First-principles data

PET-OMat-S (machine-learned potential) gives LiBC₄As₄ (P4̄3m, No. 215) a mean atomic volume of 31.0 Å³/atom.